Computed values

The (10-10) surface of FeCo3Pd2 (space group P-3m1) (6.8 Å film) was studied in r²SCAN+rVV10, where its electron work function equals 4.73 eV.
Within PBEsol, the (0001) surface of Nb3W intermetallic (space group R-3m, No. 166) (5.6 Å film) is found to have an electron work function of 3.72 eV.
Within LDA, the (0001) surface of Sc4IrNi2 intermetallic (space group R-3m, No. 166) (21.5 Å film) is found to have an electron work function of 2.80 eV.
Within HSE06, the (001) surface of Nb2Sn intermetallic (space group I4/mmm, No. 139) (9.1 Å film) is found to have an electron work function of 3.52 eV.
Within r2SCAN, the (010) surface of BaSr4Ca8 intermetallic (space group C2/m, No. 12) (8.5 Å film) is found to have an electron work function of 2.60 eV.
Within PBEsol, the (110) surface of calcium bismuth arsenide Ca2BiAs (space group P4/mmm, No. 123) (10.0 Å film) is found to have an electron work function of 3.68 eV.
The (001) surface of scandium bismuth oxide Sc2BiO (space group P4/nmm, No. 129) (8.3 Å film) was studied in LDA, where its electron work function equals 3.53 eV.
Within r²SCAN+SOC, the (100) surface of SrIn2Bi intermetallic (space group Pmmn, No. 59) (9.7 Å film) is found to have an electron work function of 3.48 eV.